Computed values

compound & symmetry & method & remark & formation energy per atom [eV/atom] \\
\hline
indium aluminum arsenide (InAl$_3$As$_4$) & I4/mmm & DFT-LDA & doubtful: it includes the strain energy of another functional's geometry & -0.19 \\
strontium calcium nickel arsenide (SrCaNi$_4$As$_4$) & C2/m & MACE-MPA-0 (machine-learned potential) & - & -0.66 \\